{"compound": "rhombohedral AgAuMgSr", "space_group": "R3m, No. 160", "method": "PET-OMAD-S (machine-learned potential)", "compression modulus [GPa]": 41}
{"compound": "orthorhombic Mo3Nb2Ta", "space_group": "Cmm2, No. 35", "method": "SevenNet-l3i5 (machine-learned potential)", "compression modulus [GPa]": 223}
{"compound": "Li2Ba2ZrS5", "space_group": "C2/m", "method": "PBEsol", "compression modulus [GPa]": 45}
{"compound": "monoclinic In2ZnSe3S", "space_group": "Cm, No. 8", "method": "PET-OMat-S (machine-learned potential)", "compression modulus [GPa]": 36}
{"compound": "tetragonal Hg2Cd2MgSe5", "space_group": "I-4m2, No. 119", "method": "PBEsol", "compression modulus [GPa]": 51}
{"compound": "monoclinic AlGa3PN2As", "space_group": "Pm, No. 6", "method": "r2SCAN", "compression modulus [GPa]": 122}
{"compound": "Ni4Au2CuAg2", "space_group": "C2/m", "method": "MACE-MPA-0 (machine-learned potential)", "compression modulus [GPa]": 127}
{"compound": "orthorhombic MgCu2Au", "space_group": "F222, No. 22", "method": "PBEsol", "compression modulus [GPa]": 123}
{"compound": "CdBe2Se2S", "space_group": "Cc", "method": "PET-OMAD-S (machine-learned potential)", "compression modulus [GPa]": 69}
{"compound": "monoclinic Ga2Te4S", "space_group": "C2/m, No. 12", "method": "rev-vdW-DF2", "compression modulus [GPa]": 22}
{"compound": "hexagonal Sn2InLa6", "space_group": "P-62m, No. 189", "method": "PBEsol", "compression modulus [GPa]": 48}
{"compound": "tetragonal V5B2C", "space_group": "I4/mcm, No. 140", "method": "HSE06", "compression modulus [GPa]": 296}